Calculated properties

When interstitial O in PtAl2 (Fm-3m) (another low site, O next to 3 Al, host Pt displaced off the lattice sites, 1.15 Å from the nearest ideal Pt site) is calculated with DFT-r2SCAN, the vibrational energy ħω of O in the fixed host (lowest of three modes) is 33 meV, the vibrational energy ħω of O in the fixed host (middle of three modes) is 57 meV and the vibrational energy ħω of O in the fixed host (highest of three modes) is 60 meV.
When interstitial O diffusion in NiSi (Pnma) (at the highest saddle for diffusion along [010], O next to 2 Si and 2 Ni) is calculated with DFT-r2SCAN, the vibrational energy ħω of O in the fixed host (lower of two modes across the path) is 24 meV and the vibrational energy ħω of O in the fixed host (higher of two modes across the path) is 100 meV.